At the LAK on r2SCAN geometries level, a Zn atom (bonded to 4 O at 1.84 to 2.46 Å) in low-density a-InGaZnO$_{4}$ (ρ = 4.75 g/cm³) (defect-free quenched configuration #3) (remark: such values missed their lab check; a learned potential made the glass; the sign means little, as η is near 1) shows a ⁶⁷Zn quadrupole coupling C_Q (eQV_zz/h) of -42.6 MHz.